Formula, System, Method, Remark, Result
"Se-doped Si₃Ge (P-4m2, 6.25% of Ge sites substituted, 7.5×10²⁰ cm⁻³)", "long-range-ordered alloy, regularly spaced neutral dopants, constrained to the pristine r2SCAN cell, no SO coupling", TASK on r2SCAN geometries, not checked against measurements; a negative gap means that bands overlap; its carriers are neither clearly free nor bound, theoretical minimum filled-to-empty band gap E_gap of the doped material across the Brillouin-zone sampling points -0.096 eV
the intermediate in the aqueous oxidation of the Si-C bond of Si(OH)2F-CH3 (a cluster model of a low-k organosilicate) by H2O2 with F⁻, "3 further explicit waters, etchant at 1 mol/L, its parts already together, multistep oxidation; at this point: adduct", B3LYP-D4/C-PCM, -, silicon–carbon separation along the bond to the leaving group 1.872 angstrom